Calculated properties

1. Al in Fm3̄m, no. 225, randomly distributed substitutional I on Al sites, 2.9 per 100 lattice sites: GGA-PBEsol (remark: many defects may have changed form on relaxing; a cell changed shape, which a film might not allow) typical spacing from one iodine atom to the closest other iodine atom 3.78 Å, typical interatomic distance from iodine to the closest aluminum atom 2.80 Å, typical spacing from one aluminum atom to the closest other aluminum atom 2.78 Å